r²SCAN+rVV10 with HSE06 band edges run on orthorhombic ZrO2(110)/cubic BeSe(110) finished: valence band discontinuity ΔE_v (positive if higher in ZrO2) = -3.87 eV, conduction band discontinuity ΔE_c (positive if higher in ZrO2) = -1.71 eV
r²SCAN+rVV10 with HSE06 band edges run on rhombohedral CaPdF6(01-12)/orthorhombic Ta3N5(001), lattice match 2 finished: valence band discontinuity ΔE_v (positive if higher in CaPdF6) = -3.33 eV, conduction band discontinuity ΔE_c (positive if higher in CaPdF6) = -1.13 eV
r²SCAN+rVV10 with HSE06 band edges run on orthorhombic TlF(100)/cubic ZnTe(110) finished: valence band discontinuity ΔE_v (positive if higher in TlF) = -0.715 eV, conduction band discontinuity ΔE_c (positive if higher in TlF) = 0.746 eV
r²SCAN+rVV10 with HSE06 band edges run on hexagonal BN(0001)/cubic SrCl2(111) finished: valence band discontinuity ΔE_v (positive if higher in BN) = 1.35 eV, conduction band discontinuity ΔE_c (positive if higher in BN) = 0.220 eV